Computed values

Task: estimate the HSE06 on r²SCAN geometries result for an O atom (bonded to 2 In and 1 Zn; 2.84 Å from the defect) at an O vacancy holding one H (charge +1; as H on metal; the missing O was bonded to 1 In, 1 Ga and 2 Zn; nearest metals Ga at 1.9 Å, Zn at 2.0 Å, In at 2.3 Å, Zn at 2.6 Å and Ga at 3.5 Å) in low-density a-InGaZnO<sub>4</sub> (ρ = 5.53 g/cm³) (remark: such values missed their lab check; a learned potential made the glass).
Answer: ¹⁷O quadrupolar coupling constant C_Q 5.62 MHz

Q: What does DFT-r2SCAN give for an interstitial Au atom (Au<sub>i</sub>) in monoclinic HfO<sub>2</sub> (defect charge of +3) (remark: such values missed their lab check)?
A: The O 1s core-electron binding energy shift ΔCEBE referenced to defect-free bulk (initial-state model, mean of 4 atoms at a distance of 2.0 Å from the defect centre) is 2.19 eV, the O 1s core-electron binding energy shift ΔCEBE referenced to defect-free bulk (initial-state model, mean of 2 atoms at a distance of 2.7 Å from the defect centre) is 0.62 eV, the O 1s core-electron binding energy shift ΔCEBE referenced to defect-free bulk (initial-state model, mean of 2 atoms at a distance of 3.1 Å from the defect centre) is 0.68 eV, the O 1s binding energy shift relative to defect-free bulk in the initial-state approximation (single atom 3.3 Å from the defect centre) is 0.61 eV and the O 1s core-electron binding energy shift ΔCEBE referenced to defect-free bulk (initial-state model, mean of 2 atoms at a distance of 4.5 Å from the defect centre) is 0.84 eV.

Q: What does rev-vdW-DF2//r²SCAN+rVV10 give for the reaction [C4H10O3P]* + Ru(dmbd)(CO)3 → [C4H10O3P]Ru(dmbd)(CO)2* + CO (Ru(dmbd)(CO)3 = tricarbonyl(2,3-dimethylbutadiene)ruthenium) at a full inhibitor layer of butylphosphonic acid (bound by BuPO3H2 + OH* → PC4H10O3* + H2O; 3.4 per nm²) on amorphous SiO2 with 4.1 OH per nm² (1.45 nm² cell) (remark: not checked against measurements; an unconfirmed saddle; one patch of a glass that a learned potential made; the slab has a lower form)?
A: The energy of the transition state with respect to the separated reactants is 0.97 eV and the ΔE‡ (from the adsorbed state) is 1.65 eV.

Q: What does transition-state theory with Eckart tunneling on ωB97M-V//ωB97X-D3(BJ) give for the gas-phase protolysis SiHCl3 + HCOOH → SiHCl2OCHO + HCl (remark: this method missed its lab check on rates)?
A: The log10 rate constant (cm3 molecule-1 s-1, 100 °C, high-P limit) is -24.2, the log10 rate constant (cm3 molecule-1 s-1, 200 °C, high-P limit) is -22.2, the log10 rate constant (cm3 molecule-1 s-1, 300 °C, high-P limit) is -20.9 and the log10 rate constant (cm3 molecule-1 s-1, 400 °C, high-P limit) is -19.9.

Task: estimate the r²SCAN ΔSCF on HSE06 geometries result for an In atom (bonded to 2 P at 2.55 Å and 2 As at 2.62 Å; 0.8 Å into the InP from the interface) in a stack of pseudomorphic In0.5Ga0.5As on InP(001) (remark: atoms' shifts narrowly missed their lab check; one small model of the interface; the alloy is an ordered stand-in; includes this model's interface dipole).
Answer: In 3d core-electron binding energy shift (ΔCEBE), with the In<sub>0.5</sub>Ga<sub>0.5</sub>As interior average set to zero 0.07 eV

Q: What does DFT-r2SCAN give for an O atom (bonded to 1 Ga and 1 Zn; to 1 Ga and 2 Zn without the defect; 3.37 Å from the defect) at an O vacancy (charge 0; the missing O was bonded to 2 In and 2 Zn; nearest metals In at 2.1 Å, Zn at 2.1 Å, Zn at 2.6 Å, In at 3.2 Å and In at 3.5 Å) in amorphous oxide with a metal composition of In:Ga:Zn = 4:2:3 (remark: such values missed their lab check; a learned potential made the glass; it may ionize in a larger cell; includes a lasting rearrangement of the glass)?
A: The ¹⁷O quadrupolar coupling constant C_Q is -4.14 MHz and the η<sub>Q</sub> is 0.84.

Task: estimate the r²SCAN on r²SCAN+rVV10 geometries result for an unsupported (100) slab of rutile TiO<sub>2</sub> (space group P42/mnm) containing 6 cation layers (5 adsorbed H<sub>2</sub>O per face in a 2×2 cell (54 Å²)) (remark: not checked against measurements; these methods wrongly put other TiO2 phases below rutile).
Answer: energy above the bulk rutile polymorph (P42/mnm) plus free H<sub>2</sub>O at 0 K -135.9 meV per cation

Q: What does transition-state theory on rev-vdW-DF2//r²SCAN+rVV10 give for the reaction N-H* + MoCl5 → N-MoCl4* + HCl at a full inhibitor layer of (dimethylamino)trimethylsilane (bound by SiMe3(NMe2) + H* → SiC3H9* + C2H7N; 2.5 per nm²), less one molecule per cell, on amorphous Si<sub>2</sub>N<sub>2</sub>O (1.7 NH<sub>2</sub>/nm², 3.4 OH/nm², 3.4 NH/nm²) (1.18 nm² supercell, gas pressure 10 Pa) (remark: not checked against measurements; its edge-sharing tetrahedra may be unusually reactive; one patch of a glass that a learned potential made; the slab has a lower form; with estimated vibrations)?
A: The log10 of the net turnover frequency in s⁻¹ at 250 °C, neglecting competing reactions is -5.5, the log10 of the net turnover frequency in s⁻¹ at 400 °C, neglecting competing reactions is -4.7 and the log10 of the net turnover frequency in s⁻¹ at 550 °C, neglecting competing reactions is -4.1.